Simulation summary

OH-terminated amorphous HfO$_2$ (6.7 OH nm⁻²), reaction MoF6 → MoF5* + F* (with one of the surface's O pulled off it and onto the Mo in the product's settled form), 1.19 nm² cell by r2SCAN+rVV10 (remark: not checked against measurements; one patch of a glass that a learned potential made; other bonds change too) => reaction energy (from the separated reactants to the adsorbed products, with the surface annealed) -3.12 eV
reaction Al(N(CH3)2)(CH3)2* → Al(CH3)2* + N(CH3)2* on Mo(111) by rev-vdW-DF2 (remark: this method puts whole depositions too far uphill) => reaction energy (each species adsorbed separately) 0.16 eV
the reaction BHCl2* → BHCl* + Cl* on Ru(0001) by RPBE//rev-vdW-DF2 (remark: not checked against measurements) => reaction energy (each species adsorbed separately) -0.70 eV
SiHBr* dissociation into SiH* and Br* on the Si-terminated C49-TiSi$_2$(021) surface (a < c < b) by r2SCAN+rVV10//rev-vdW-DF2 (remark: not checked against measurements) => reaction energy (each species adsorbed separately) -0.75 eV
clean (111) surface of copper, reaction Hf(NEtMe)4 → C12H31HfN4* + H* (by C-H scission; Hf(NEtMe)4 = tetrakis(ethylmethylamido)hafnium) at a full inhibitor layer of 3-hexyne (bound by hexyne → C6H9* + ½ H2; 2.7 per nm²), 1.48 nm² cell by rev-vdW-DF2//r2SCAN+rVV10 (remark: not checked against measurements; a product has no bond to the surface, and might desorb; the inhibitors move aside, over an unknown barrier) => reaction energy (from the separated reactants to the adsorbed products) 0.76 eV
elementary step WO$_2$Cl$_2$* + Zn* → WO$_2$Cl* + ZnCl* on W(110) by optB88-vdW//rev-vdW-DF2 (remark: this method puts whole depositions too far uphill; a pose with a barely broken bond is lower) => reaction energy (each species adsorbed separately) -0.14 eV
OH-terminated amorphous SiO$_2$ (4.1 OH nm⁻²), reaction [C3H8Si]H* + RuO4 → [C3H8Si]ORuO2(OH)* at a full inhibitor layer of (dimethylamino)trimethylsilane (bound by SiMe3(NMe2) + H* → SiC3H9* + C2H7N; 2.8 per nm²), 1.45 nm² cell by rev-vdW-DF2//r2SCAN+rVV10 (remark: not checked against measurements; one patch of a glass that a learned potential made; the slab has a lower form) => reaction energy (from the separated reactants to the adsorbed products) -0.46 eV
SiHCl(a) → SiCl(a) + H(a) on the Rh(111) facet by optB88-vdW//rev-vdW-DF2 (remark: not checked against measurements) => reaction energy (each species adsorbed separately) -0.64 eV
CH$_2$C(C)CCH* ⟶ CH$_2$CC* + CHC* dissociation on the mixed Ru/Si-terminated (110) facet of RuSi (CsCl type) by rev-vdW-DF2 (remark: not checked against measurements) => reaction energy (each species adsorbed separately) 0.23 eV
conversion of adsorbed CH3CH2C(O)CHCCHCH and adsorbed oxygen into adsorbed CH3CH2C(O)CHCCHC and adsorbed OH on Ir(211) by RPBE//rev-vdW-DF2 (remark: not checked against measurements) => reaction energy (each species adsorbed separately) -0.01 eV
surface reaction Al(CH$_3$)$_3$Cl(ads) + Ti(CH$_3$)Cl$_2$(ads) → Ti(CH$_3$)$_2$Cl$_2$(ads) + Al(CH$_3$)$_2$Cl(ads) on Al-terminated Al$_3$Ti(110) by RPBE//rev-vdW-DF2 (remark: this method puts whole depositions too far uphill; an adsorbate has partly split) => reaction energy (each species adsorbed separately) -0.21 eV